crystal, space group, case, theory, remark, result
Hg4SSeTe2, I-4, under biaxial strain of +1.6% in the (100) plane, Stillinger-Weber (force field), -, strain-induced change in total energy 2.738 meV/atom; average in-plane stress (tensile positive) 0.891 GPa
In3PAs2, P-3m1, -, WC, doubtful, density of electronic states g(E) within roughly 0.2 eV on either side of the Fermi level 0.493 states/eV per atom